First-principles data

## MgCdHgZnO<sub>4</sub> (Cm)
SCAN results
remark: doubtful: it includes the strain energy of another functional's geometry
MgCd<sub>2</sub>ZnO<sub>4</sub>–MgHg<sub>2</sub>ZnO<sub>4</sub> mixing energy (Cm endmembers as reference): -1.366 meV per atom